Within r2SCAN, wurtzite AlN containing 41.7 at.% scandium relative to total cations ((0001) film at +2% biaxial strain, one quasi-random Al28Sc20N48 cell, single domain) (remark: not checked against measurements; functionals disagree widely) is found to have a piezoelectric constant e33 of 3.73 C/m2.

Within LDA, wurtzite Al0.67Sc0.33N in which Zn replaces 4.17% of the cations and O replaces 4.17% of the anions (stress-free, one quasi-random Al30Sc16Zn2N46O2 cell, single domain) (remark: not checked against measurements) is found to have a piezoelectric constant e33 of 3.25 C/m2, a piezoelectric constant e31 of -0.83 C/m2, a piezoelectric constant e15 of -0.25 C/m2 and an effective thin-film piezoelectric coefficient e31,f of -3.45 C/m2.

Within HSE06, wurtzite Al0.75Sc0.25N in which Hf replaces 2.08% of the cations and C replaces 2.08% of the anions (stress-free, one quasi-random Al35Sc12HfCN47 cell, single domain) (remark: not checked against measurements) is found to have a piezoelectric constant e33 of 2.44 C/m2, a piezoelectric constant e31 of -0.73 C/m2, a piezoelectric constant e15 of -0.25 C/m2 and an effective thin-film piezoelectric coefficient e31,f of -2.10 C/m2.

Within PBEsol, wurtzite GaN with Sr on 12.5% of the cation sites and Ge on 12.5% of the cation sites (stress-free, one quasi-random Ga36Sr6Ge6N48 cell, single domain) (remark: not checked against measurements; the gap is narrow, which makes responses unsure) is found to have a piezoelectric constant e33 of 0.72 C/m2, a piezoelectric constant e31 of -0.32 C/m2, a piezoelectric constant e15 of -0.31 C/m2 and an effective thin-film piezoelectric coefficient e31,f of -0.55 C/m2.

Within r2SCAN, wurtzite-type Al0.67Sc0.33N containing Ge at 12.5% of cation sites and charge-balancing cation vacancies at 4.17% of cation sites (stress-free, one quasi-random Al24Sc16Ge6N48 cell, single domain) (remark: not checked against measurements) is found to have a piezoelectric constant e33 of 2.20 C/m2, a piezoelectric constant e31 of -0.42 C/m2, a piezoelectric constant e15 of -0.24 C/m2 and an effective thin-film piezoelectric coefficient e31,f of -1.55 C/m2.

Pca2₁ HfO2 with 18.8% Nd on cation sites, compensated by vacancies on 4.69% of O sites (stress-free, one quasi-random Hf26Nd6O61 cell, single domain, axis 1 the long one and 3 along the polarization as counted from fluorite) was studied in r²SCAN+rVV10 (remark: not checked against measurements; the polar phase is strongly distorted), where its piezoelectric constant e33 equals -0.81 C/m2, its piezoelectric constant e31 equals -0.82 C/m2, its piezoelectric constant e32 equals -0.61 C/m2, its piezoelectric constant e15 equals 0.12 C/m2 and its piezoelectric constant e24 equals 0.43 C/m2.

Pca2₁ HfO2 with 18.8% Y on cation sites, compensated by vacancies on 4.69% of O sites (stress-free, one quasi-random Hf26Y6O61 cell, single domain, axis 1 the long one and 3 along the polarization as counted from fluorite) was studied in HSE06 (remark: not checked against measurements; the polar phase is strongly distorted), where its piezoelectric constant e33 equals -0.02 C/m2, its piezoelectric constant e31 equals 0.30 C/m2, its piezoelectric constant e32 equals -0.07 C/m2, its piezoelectric constant e15 equals 0.22 C/m2 and its piezoelectric constant e24 equals 0.59 C/m2.

Within r2SCAN, Pca2_1 Hf0.5Zr0.5O2:(Al,Si) with 6.25% Al and 3.12% Si on the cation sublattice and 1.56% charge-compensating V_O on the O sublattice (stress-free, one quasi-random Zr15Hf14Al2SiO63 cell, single domain, axis 1 the long one and 3 along the polarization as counted from fluorite) (remark: not checked against measurements; the polar phase is strongly distorted) is found to have a piezoelectric constant e33 of -1.59 C/m2, a piezoelectric constant e31 of -2.04 C/m2, a piezoelectric constant e32 of -1.52 C/m2, a piezoelectric constant e15 of -0.40 C/m2 and a piezoelectric constant e24 of 0.81 C/m2.